| formula | system | theory | remark | ¹⁷O quadrupolar coupling constant C_Q [MHz] |
|---|---|---|---|---|
| a-InGaZnO4 | O atom (bonded to 1 In, 1 Ga and 2 Zn; 2.80 Å from the defect) at interstitial H (charge -1; as a hydroxyl; nearest metals Ga at 2.3 Å, Ga at 2.4 Å, Ga at 2.7 Å, Zn at 2.7 Å and Zn at 2.7 Å) | HSE06 on r²SCAN geometries | such values missed their lab check; a learned potential made the glass; the structure isn't a minimum in HSE06; it may ionize in a larger cell; metals trap two of the electrons, and in HSE06 such forms are almost never as stable as charge +1; includes a lasting rearrangement of the glass | -2.48 |